First-principles data

DFT (r2SCAN) run on CsYCl2Br2 (R3m, #160), lattice parameters set to RbYCl2Br2 values finished: average nearest-neighbor distance ⟨dNN⟩ = 2.865 Å, average nearest-neighbor distance at the 8-coordinate Cs site = 3.467 Å
DFT (r2SCAN) run on Li4Nb4SO7 (Cm), +2.25% biaxial strain in the (001) plane, other dimensions held finished: average nearest-neighbor distance ⟨dNN⟩ = 2.116 Å, min. Nb–1NN distance = 2.104 Å, maximum distance from Nb to its first-shell neighbors = 2.451 Å
DFT (r2SCAN) run on Mn2B (manganese boride) (I4/mcm, #140), +3% (001) biaxial strain, out-of-plane dimension fixed finished: average nearest-neighbor distance ⟨dNN⟩ = 2.145 Å, min. Mn–1NN distance = 2.200 Å, maximum distance from Mn to its first-shell neighbors = 2.759 Å
DFT (r2SCAN) run on TiMo3Si8 (titanium molybdenum silicide) (Pm, #6), lattice parameters set to TiMo3Ge8 values finished: average nearest-neighbor distance ⟨dNN⟩ = 2.582 Å, mean first-shell distance at the Si site = 2.694 Å
DFT-PBEsol run on intermetallic PdAg (P2_1/m, #11), lattice parameters set to AuAg values finished: average nearest-neighbor distance ⟨dNN⟩ = 2.835 Å, average nearest-neighbor distance at the 12-coordinate Pd site = 2.874 Å
DFT (r2SCAN) run on intermetallic TaW3 (Immm, #71), +3% (100) biaxial strain, out-of-plane dimension fixed finished: average nearest-neighbor distance ⟨dNN⟩ = 2.805 Å, min. W–1NN distance = 2.798 Å, maximum distance from W to its first-shell neighbors = 2.862 Å
DFT (r2SCAN) run on Cu4Al (P213), +3% biaxial strain in the (001) plane, other dimensions held finished: average nearest-neighbor distance ⟨dNN⟩ = 2.490 Å, min. Al–1NN distance = 2.405 Å, maximum distance from Al to its first-shell neighbors = 2.726 Å
DFT (r2SCAN) run on NaCl-type GaTe, uniaxially strained by +1% along [110], zero transverse strain finished: average nearest-neighbor distance ⟨dNN⟩ = 2.930 Å, min. Ga–1NN distance = 2.930 Å, maximum distance from Ga to its first-shell neighbors = 2.945 Å
DFT (r2SCAN) run on cubic perovskite BaNbO3 (Pm-3m), +1% biaxial strain in the (111) plane, other dimensions held finished: average nearest-neighbor distance ⟨dNN⟩ = 2.232 Å, min. Nb–1NN distance = 2.063 Å, maximum distance from Nb to its first-shell neighbors = 2.063 Å
DFT (r2SCAN) run on TiMnSb (titanium manganese antimonide) (P4/nmm, #129), applied [001]–[100] shear of +3.38% finished: average nearest-neighbor distance ⟨dNN⟩ = 2.555 Å, min. Sb–1NN distance = 2.625 Å, maximum distance from Sb to its first-shell neighbors = 3.111 Å
DFT (r2SCAN) run on Pd2Si (palladium silicide) (P-62m, #189), -3% (11-20) biaxial strain, out-of-plane dimension fixed finished: average nearest-neighbor distance ⟨dNN⟩ = 2.416 Å, min. Pd–1NN distance = 2.361 Å, maximum distance from Pd to its first-shell neighbors = 2.802 Å
DFT (r2SCAN) run on CrB (Cmcm), +1.5% shear strain between [001] and [010] finished: average nearest-neighbor distance ⟨dNN⟩ = 1.952 Å, min. B–1NN distance = 1.762 Å, maximum distance from B to its first-shell neighbors = 1.778 Å
DFT-PBEsol run on Mn2AlB2 MAB phase (Cmmm, #65), uniaxially strained by +2% along [001], zero transverse strain finished: average nearest-neighbor distance ⟨dNN⟩ = 1.997 Å, min. Mn–1NN distance = 2.126 Å, maximum distance from Mn to its first-shell neighbors = 2.165 Å
DFT-PBEsol run on intermetallic CuMoFe2Pt4 (P4/mmm, #123), +1.5% (001) biaxial strain, out-of-plane dimension fixed finished: average nearest-neighbor distance ⟨dNN⟩ = 2.672 Å, min. Mo–1NN distance = 2.757 Å, maximum distance from Mo to its first-shell neighbors = 2.770 Å
DFT-PBEsol run on intermetallic Co2NiPd3 (P3m1, #156), lattice parameters set to Co2NiCu3 values finished: average nearest-neighbor distance ⟨dNN⟩ = 2.417 Å, average nearest-neighbor distance at the 12-coordinate Pd site = 2.519 Å
hybrid DFT (HSE06) run on wurtzite MgTe (P6_3mc, #186), applied [1-100]–[11-20] shear of +5.4% finished: average nearest-neighbor distance ⟨dNN⟩ = 2.786 Å, min. Mg–1NN distance = 2.786 Å, maximum distance from Mg to its first-shell neighbors = 2.809 Å
DFT-PBEsol run on intermetallic Ni9AuSn2 (P4/mmm, #123), lattice parameters set to Ni9InSn2 values finished: average nearest-neighbor distance ⟨dNN⟩ = 2.593 Å, average nearest-neighbor distance at the 12-coordinate Au site = 2.592 Å
hybrid DFT (HSE06) run on CsBrF2 (P6_3/mmc, #194), lattice parameters set to CsIF2 values finished: average nearest-neighbor distance ⟨dNN⟩ = 2.255 Å, average nearest-neighbor distance at the 2-coordinate Br site = 1.968 Å
DFT (r2SCAN) run on Hg8Ge (mercury germanide) (I4/mmm, #139), lattice parameters set to Au8Ge values finished: average nearest-neighbor distance ⟨dNN⟩ = 2.884 Å, average nearest-neighbor distance at the 12-coordinate Hg site = 2.925 Å
DFT (r2SCAN) run on Zr4Co3NiSi4 (Pm), +1.5% shear strain between [010] and [001] finished: average nearest-neighbor distance ⟨dNN⟩ = 2.447 Å, min. Ni–1NN distance = 2.325 Å, maximum distance from Ni to its first-shell neighbors = 2.533 Å
DFT (r2SCAN) run on RbSbF4 (C2), on the lattice of CsSbF4 finished: average nearest-neighbor distance ⟨dNN⟩ = 2.146 Å, average nearest-neighbor distance at the 8-coordinate Rb site = 3.079 Å
DFT-PBEsol run on Mn4N (manganese nitride) (Pm-3m, #221), uniaxially strained by +1.6% along [111], zero transverse strain (remark: doubtful) finished: average nearest-neighbor distance ⟨dNN⟩ = 2.005 Å, min. Mn–1NN distance = 1.854 Å, maximum distance from Mn to its first-shell neighbors = 2.636 Å
r²SCAN+D3(BJ) run on 6R-TaS2 (R3m), +2.4% shear strain between [11-20] and [0001] finished: average nearest-neighbor distance ⟨dNN⟩ = 2.463 Å, min. Ta–1NN distance = 2.458 Å, maximum distance from Ta to its first-shell neighbors = 2.474 Å
DFT (r2SCAN) run on intermetallic AuAg5Sn6 (P-3m1, #164), lattice parameters set to AuCu5Sn6 values finished: average nearest-neighbor distance ⟨dNN⟩ = 2.643 Å, average nearest-neighbor distance at the 8-coordinate Ag site = 2.688 Å
DFT (r2SCAN) run on intermetallic Pd2Ga3 (P6_3/mmc, #194), lattice parameters set to Pd2Sn3 values finished: average nearest-neighbor distance ⟨dNN⟩ = 2.725 Å, mean first-shell distance at the Ga site = 3.007 Å
DFT-PBEsol run on In4GaSb5 (I-4), +4.5% shear strain between [001] and [100] finished: average nearest-neighbor distance ⟨dNN⟩ = 2.731 Å, min. In–1NN distance = 2.800 Å, maximum distance from In to its first-shell neighbors = 2.844 Å
DFT (r2SCAN) run on intermetallic WRu2Co (R-3m, #166), lattice parameters set to WMo2Co values finished: average nearest-neighbor distance ⟨dNN⟩ = 2.721 Å, average nearest-neighbor distance at the 12-coordinate Ru site = 2.766 Å
DFT (r2SCAN) run on NiGaO3 (nickel gallium oxide) (P6_3/mmc, #194), lattice parameters set to MnGaO3 values finished: average nearest-neighbor distance ⟨dNN⟩ = 1.967 Å, average nearest-neighbor distance at the 6-coordinate Ni site = 2.058 Å
DFT (r2SCAN) run on CdZn3SnO6 (cadmium zinc tin oxide) (R3m, #160), applied [1-100]–[0001] shear of +2.25% finished: average nearest-neighbor distance ⟨dNN⟩ = 2.017 Å, min. Sn–1NN distance = 2.030 Å, maximum distance from Sn to its first-shell neighbors = 2.265 Å
DFT-PBEsol run on intermetallic MnAu6Li (C2/m, #12), lattice parameters set to MnAu6Zn values finished: average nearest-neighbor distance ⟨dNN⟩ = 2.810 Å, average nearest-neighbor distance at the 12-coordinate Li site = 2.841 Å
DFT (r2SCAN) run on Y2Ni2Ga3 (C2/m), +4.5% shear strain between [010] and [001] finished: average nearest-neighbor distance ⟨dNN⟩ = 2.552 Å, min. Ni–1NN distance = 2.434 Å, maximum distance from Ni to its first-shell neighbors = 3.017 Å
DFT (r2SCAN) run on Rh5Al3 (Cmmm), +1% biaxial strain in the (001) plane, other dimensions held finished: average nearest-neighbor distance ⟨dNN⟩ = 2.575 Å, min. Al–1NN distance = 2.506 Å, maximum distance from Al to its first-shell neighbors = 3.240 Å